compound; symmetry; system; experimental value; functional; result
PbSiC2; P3m1; P3m1-ordered, unlike-pair fraction 12%; -; PET-OMat-S (machine-learned potential); atomic volume 14 Å3/atom
Ga2NP; P3m1; -; -; rev-vdW-DF2; electronic density of states near the Fermi level (within about 0.2 eV) 0.088 states/eV per atom
PdNiGe2; Pmn21; -; -; LAK; D(EF) 0.275 states/eV per atom
ZrO2; I4/m; -; ZrO2 (phase not stated): band gap 5.8 eV (gate oxide); WC; calculated energy gap 3.9 eV
ZrMoC2; P4/mmm; (001) biaxial strain, ε = -1.5%; -; MS2; "electronic density of states near the Fermi level (within about 0.2 eV) 0.408 states/eV per atom; Fermi velocity averaged over the Fermi surface 6.421 10⁵ m/s"
ordered Ga0.5Al0.5P0.5Sb0.5; Pmm2; (010) biaxial strain, ε = +1%; -; r2SCAN meta-GGA; calculated energy gap 0.5 eV
AuI; -; two-dimensional structure; -; PBE0@PBE; ionization potential (IP) 6.0 eV
Ba4Nb2O9; P63/m; (0001) biaxial strain, ε = +1.6%; -; DFT (PBEsol); "lattice constant a 6.149 Å; lattice parameter c 16.23 Å; crystallographic density Dx 5.495 g/cm³; mean distance to the closest neighbouring atom 2.152 Å; minimum first-shell distance around O 1.891 Å; longest center-to-vertex distance in the O coordination polyhedron 2.161 Å"
KBiTi2O6; Amm2; -; K0.5Bi0.5TiO3 (alloy, P4mm): optical gap 3.01 eV (ceramic, direct, UV-visible); DFT (PBEsol); calculated energy gap 2.5 eV
Ge7C; Pmn21; -; -; r²SCAN+SOC; calculated energy gap 0.0 eV
ordered In0.25Al0.75N; Pm; (001) biaxial strain, ε∥ = +4.5%, ε⊥ = 0; -; HSE06@PBE; calculated energy gap 2.7 eV
FePtPdNi; Pmmm; -; -; DFT (PBE); atomic volume 14 Å3/atom
rock-salt GeS; -; -; -; DFT (PBEsol); "G_Hill 54.26 GPa; polycrystalline Young's modulus (Hill) 130.5 GPa; second-order elastic constant C11 203.0 GPa; second-order elastic constant C12 8.21 GPa; second-order elastic constant C44 35.90 GPa; VRH Poisson's ratio 0.203"
PtReS4; P2/m; -; -; rev-vdW-DF2; "crystallographic density Dx 7.814 g/cm³; mean distance to the closest neighbouring atom 2.394 Å; lattice constant a 5.123 Å; unit-cell edge length b 3.339 Å; lattice parameter c 6.334 Å; lattice parameter β (conventional cell) 92.22 deg"
Mg4CdZnO6; P-3m1; -; -; DFT (PBEsol); "lattice constant a 3.039 Å; lattice parameter c 15.02 Å; crystallographic density Dx 5.128 g/cm³; mean distance to the closest neighbouring atom 2.131 Å"
PtNiGeSi; Pmn21; -; -; DFT (PBEsol); longest center-to-vertex distance in the Ge coordination polyhedron 2.823 Å